First-principles data

harmonic transition-state theory on rev-vdW-DF2 run on Br-transfer step from adsorbed SiHBr2 to the Mo(111) surface, SiHBr2* → SiHBr* + Br* (remark: this method missed its lab check on barriers; a reactant or product has no intact minimum; further bonds break past the saddle) finished: log10 k_fwd (s⁻¹) at 200 °C = 11.5, log10 k_fwd (s⁻¹) at 300 °C = 11.8, log10 k_fwd (s⁻¹) at 400 °C = 11.9
harmonic transition-state theory on optB88-vdW//rev-vdW-DF2 run on hydrogen transfer from adsorbed CNH2 to the N-terminated ε-TaN(10-11) surface to form adsorbed CNH (remark: the same calculation in rev-vdW-DF2 missed its lab check on barriers) finished: log10 k_fwd (s⁻¹) at 200 °C = 2.0, log10 k_fwd (s⁻¹) at 300 °C = 3.9, log10 k_fwd (s⁻¹) at 400 °C = 5.2, log10 of the reverse rate constant in s⁻¹ at 300 °C, per site at unit coverages = -3.9
harmonic transition-state theory on RPBE//rev-vdW-DF2 run on splitting of Zn(C2H5)F* into co-products ZnF* and C2H5* on the (111) face of iridium finished: log10 k_fwd (s⁻¹) at 200 °C = 6.0, log10 k_fwd (s⁻¹) at 300 °C = 7.0, log10 k_fwd (s⁻¹) at 400 °C = 7.8, log10 of the reverse rate constant in s⁻¹ at 300 °C, per site at unit coverages = 1.0, log10 of the reactive sticking coefficient at 300 °C = -5.8
harmonic transition-state theory on r2SCAN+rVV10//rev-vdW-DF2 run on the reaction PH2* → PH* + H* on Rh(211) (remark: the same calculation in rev-vdW-DF2 missed its lab check on barriers; no saddle, as the path falls straight to the products; the slab's lower magnetic state isn't used) finished: log10 k_fwd (s⁻¹) at 200 °C = 13.0, log10 k_fwd (s⁻¹) at 300 °C = 13.1, log10 k_fwd (s⁻¹) at 400 °C = 13.1, log10 of the reverse rate constant in s⁻¹ at 300 °C, per site at unit coverages = -1.3
harmonic transition-state theory on r2SCAN+rVV10//rev-vdW-DF2 run on reaction cyclo[CH(SiH)CHCHCHCH]* → cyclo[CH(Si)CHCHCHCH]* + H* on Si-terminated hexagonal MoSi2(10-11) (remark: the same calculation in rev-vdW-DF2 missed its lab check on barriers) finished: log10 k_fwd (s⁻¹) at 200 °C = 11.8, log10 k_fwd (s⁻¹) at 300 °C = 12.0, log10 k_fwd (s⁻¹) at 400 °C = 12.1, log10 of the reverse rate constant in s⁻¹ at 300 °C, per site at unit coverages = 6.9
harmonic transition-state theory on rev-vdW-DF2 run on *Ru(CH2CHCHCH2)(CO)3 + *O → *Ru(CH2CHCHCH2)(CO)2 + *CO2 on Ru(0001) (remark: this method missed its lab check on barriers; the saddle is only one stage's, and another may be higher; DFT didn't follow the whole path) finished: log10 of the forward reaction rate per site in s⁻¹ at unit coverages and 200 °C = -10.6, log10 of the forward reaction rate per site in s⁻¹ at unit coverages and 300 °C = -6.3, log10 of the forward reaction rate per site in s⁻¹ at unit coverages and 400 °C = -3.4, log10 of the reverse rate constant in s⁻¹ at 300 °C, per site at unit coverages = 6.8
harmonic transition-state theory on r2SCAN+rVV10//rev-vdW-DF2 run on Cl atom transfer from adsorbed SiCl3I to the Si-terminated (112) surface of tetragonal WSi2, leaving SiCl2I* (remark: the same calculation in rev-vdW-DF2 missed its lab check on barriers) finished: log10 k_fwd (s⁻¹) at 200 °C = 5.2, log10 k_fwd (s⁻¹) at 300 °C = 6.7, log10 k_fwd (s⁻¹) at 400 °C = 7.7, log10 of the reverse rate constant in s⁻¹ at 300 °C, per site at unit coverages = -8.4, log10 of the reactive sticking coefficient at 300 °C = -5.7
harmonic transition-state theory on r2SCAN+rVV10//rev-vdW-DF2 run on F-transfer step from adsorbed CF4 to the Cu(111) surface, CF4* → CF3* + F* (remark: the same calculation in rev-vdW-DF2 missed its lab check on barriers) finished: log10 k_fwd (s⁻¹) at 200 °C = -4.5, log10 k_fwd (s⁻¹) at 300 °C = -1.3, log10 k_fwd (s⁻¹) at 400 °C = 1.0, log10 of the reverse rate constant in s⁻¹ at 300 °C, per site at unit coverages = -2.0, log10 of the reactive sticking coefficient at 300 °C = -14.3
harmonic transition-state theory on r2SCAN+rVV10//rev-vdW-DF2 run on reaction TiBr4* + Si* → TiBr3* + SiBr* on Si/Ti-terminated C54-TiSi2(131) (axes a < b < c) (remark: the same calculation in rev-vdW-DF2 missed its lab check on barriers) finished: log10 of the forward reaction rate per site in s⁻¹ at unit coverages and 200 °C = 1.1, log10 of the forward reaction rate per site in s⁻¹ at unit coverages and 300 °C = 3.2, log10 of the forward reaction rate per site in s⁻¹ at unit coverages and 400 °C = 4.6, log10 of the reverse rate constant in s⁻¹ at 300 °C, per site at unit coverages = 8.4
harmonic transition-state theory on RPBE//rev-vdW-DF2 run on bond-breaking step that turns adsorbed SiH3Cl into adsorbed SiH3 plus chlorine adatom on Ni/Si-terminated NiSi(111) (remark: a lower path, on which other bonds change too, may exist; the reactant is unbound in this method, so this means little) finished: log10 k_fwd (s⁻¹) at 200 °C = 5.5, log10 k_fwd (s⁻¹) at 300 °C = 6.6, log10 k_fwd (s⁻¹) at 400 °C = 7.4
harmonic transition-state theory on RPBE//rev-vdW-DF2 run on AlH3F* → AlH3* + F* on the Al-terminated Al3Ta(110) surface (remark: only an estimate, as no saddle converged) finished: log10 k_fwd (s⁻¹) at 200 °C = 11.1, log10 k_fwd (s⁻¹) at 300 °C = 11.5, log10 k_fwd (s⁻¹) at 400 °C = 11.7, log10 of the reverse rate constant in s⁻¹ at 300 °C, per site at unit coverages = 10.9
harmonic transition-state theory on r2SCAN+rVV10//rev-vdW-DF2 run on Nb(CH3)3Cl2* → Nb(CH3)3Cl* + Cl* on the Si-terminated NbSi2(10-12) surface (remark: the same calculation in rev-vdW-DF2 missed its lab check on barriers; the barrier may be too low, as DFT didn't follow the whole path) finished: log10 k_fwd (s⁻¹) at 200 °C = 10.9, log10 k_fwd (s⁻¹) at 300 °C = 11.3, log10 k_fwd (s⁻¹) at 400 °C = 11.7, log10 of the reverse rate constant in s⁻¹ at 300 °C, per site at unit coverages = 2.9, log10 of the reactive sticking coefficient at 300 °C = 0.0
harmonic transition-state theory on optB88-vdW//rev-vdW-DF2 run on *CH3CH(CH3)NCHCNC(CH2)CH2 + *O → *CH3CH(CH2)NCHCNC(CH2)CH2 + *OH on Ni(111) (remark: the same calculation in rev-vdW-DF2 missed its lab check on barriers) finished: log10 of the forward reaction rate per site in s⁻¹ at unit coverages and 200 °C = -2.1, log10 of the forward reaction rate per site in s⁻¹ at unit coverages and 300 °C = 0.4, log10 of the forward reaction rate per site in s⁻¹ at unit coverages and 400 °C = 2.2, log10 of the reverse rate constant in s⁻¹ at 300 °C, per site at unit coverages = 4.1
harmonic transition-state theory on rev-vdW-DF2 run on dissociation of Al(CH3CH(CH2)CH3)Cl* into AlCl* and CH3CH(CH2)CH3* on Al/Ni-terminated NiAl(110) (remark: this method missed its lab check on barriers) finished: log10 k_fwd (s⁻¹) at 200 °C = 4.9, log10 k_fwd (s⁻¹) at 300 °C = 6.2, log10 k_fwd (s⁻¹) at 400 °C = 7.1, log10 of the reverse rate constant in s⁻¹ at 300 °C, per site at unit coverages = 11.2
harmonic transition-state theory on RPBE//rev-vdW-DF2 run on SiCl2I(ads) → SiClI(ads) + Cl(ads) on Ni-terminated δ-Ni2Si(100) (axes b < a < c) (remark: a bond is so stretched that an adsorbate may be little more than its pieces) finished: log10 k_fwd (s⁻¹) at 200 °C = 10.1, log10 k_fwd (s⁻¹) at 300 °C = 10.6, log10 k_fwd (s⁻¹) at 400 °C = 10.9
harmonic transition-state theory on RPBE//rev-vdW-DF2 run on *Ru(CO)3 → *Ru(CO)2 + *CO on the Al-terminated (100) facet of RuAl finished: log10 k_fwd (s⁻¹) at 200 °C = -6.1, log10 k_fwd (s⁻¹) at 300 °C = -2.9, log10 k_fwd (s⁻¹) at 400 °C = -0.6, log10 of the reverse rate constant in s⁻¹ at 300 °C, per site at unit coverages = 3.4
harmonic transition-state theory on RPBE//rev-vdW-DF2 run on the reaction CH3N* → CH2N* + H* on Co(0001) finished: log10 k_fwd (s⁻¹) at 200 °C = 4.7, log10 k_fwd (s⁻¹) at 300 °C = 6.0, log10 k_fwd (s⁻¹) at 400 °C = 7.0, log10 of the reverse rate constant in s⁻¹ at 300 °C, per site at unit coverages = 7.5
harmonic transition-state theory on optB88-vdW//rev-vdW-DF2 run on the reaction SiCl3F* → SiCl3* + F* on Si-terminated MnP-type RhSi(011) (axes b < a < c) (remark: the same calculation in rev-vdW-DF2 missed its lab check on barriers; further bonds break past the saddle) finished: log10 k_fwd (s⁻¹) at 200 °C = 2.6, log10 k_fwd (s⁻¹) at 300 °C = 4.3, log10 k_fwd (s⁻¹) at 400 °C = 5.5, log10 of the reverse rate constant in s⁻¹ at 300 °C, per site at unit coverages = -5.0, log10 of the reactive sticking coefficient at 300 °C = -7.5
harmonic transition-state theory on rev-vdW-DF2 run on the reaction Al(iPr-amd)(C2H5)2* → Al(C2H5)2* + iPr-amd* on Al/Co-terminated CoAl(110), iPr-amd: N,N'-diisopropylacetamidinate (remark: this method missed its lab check on barriers) finished: log10 k_fwd (s⁻¹) at 200 °C = 12.6, log10 k_fwd (s⁻¹) at 300 °C = 12.7, log10 k_fwd (s⁻¹) at 400 °C = 12.8, log10 of the reverse rate constant in s⁻¹ at 300 °C, per site at unit coverages = 8.7, log10 of the reactive sticking coefficient at 300 °C = 0.0
harmonic transition-state theory on RPBE//rev-vdW-DF2 run on reaction SiClI2* → SiI2* + Cl* on Si-terminated ZrSi2(021) (axes c < a < b) (remark: the saddle has no imaginary mode on a rigid slab; the surface itself rearranges; the saddle is mainly another motion than the bond's breaking) finished: log10 k_fwd (s⁻¹) at 200 °C = 6.5, log10 k_fwd (s⁻¹) at 300 °C = 7.5, log10 k_fwd (s⁻¹) at 400 °C = 8.2, log10 of the reverse rate constant in s⁻¹ at 300 °C, per site at unit coverages = 1.0
harmonic transition-state theory on r2SCAN+rVV10//rev-vdW-DF2 run on reaction AlH3(N(CH3)3)* → AlH3* + N(CH3)3* on Al-terminated γ-TiAl(110) (remark: the same calculation in rev-vdW-DF2 missed its lab check on barriers; the slab's lower magnetic state isn't used) finished: log10 k_fwd (s⁻¹) at 200 °C = 1.4, log10 k_fwd (s⁻¹) at 300 °C = 3.4, log10 k_fwd (s⁻¹) at 400 °C = 4.8, log10 of the reverse rate constant in s⁻¹ at 300 °C, per site at unit coverages = 5.2, log10 of the reactive sticking coefficient at 300 °C = 0.0
harmonic transition-state theory on RPBE//rev-vdW-DF2 run on CNH_ad → CN_ad + H_ad on PtSi (011) (Si-terminated, axes b < a < c) (remark: the saddle is mainly another motion than the bond's breaking) finished: log10 k_fwd (s⁻¹) at 200 °C = 9.5, log10 k_fwd (s⁻¹) at 300 °C = 10.0, log10 k_fwd (s⁻¹) at 400 °C = 10.3, log10 of the reverse rate constant in s⁻¹ at 300 °C, per site at unit coverages = -0.4
harmonic transition-state theory on r2SCAN+rVV10//rev-vdW-DF2 run on AlH–N(CH3)3 bond cleavage in adsorbed AlH(N(CH3)3), leaving AlH* and N(CH3)3*, on the Al/Ir-terminated (110) surface of IrAl (remark: the same calculation in rev-vdW-DF2 missed its lab check on barriers; a bond is so stretched that an adsorbate may be little more than its pieces; the saddle has no imaginary mode on a rigid slab) finished: log10 k_fwd (s⁻¹) at 200 °C = 0.8, log10 k_fwd (s⁻¹) at 300 °C = 2.8, log10 k_fwd (s⁻¹) at 400 °C = 4.2
harmonic transition-state theory on r2SCAN+rVV10//rev-vdW-DF2 run on bond-breaking step that turns adsorbed N(CH3)2 into adsorbed CH3NCH2 plus hydrogen adatom on Al/Rh-terminated RhAl(110) (remark: the same calculation in rev-vdW-DF2 missed its lab check on barriers) finished: log10 k_fwd (s⁻¹) at 200 °C = 7.8, log10 k_fwd (s⁻¹) at 300 °C = 8.7, log10 k_fwd (s⁻¹) at 400 °C = 9.3, log10 of the reverse rate constant in s⁻¹ at 300 °C, per site at unit coverages = 7.1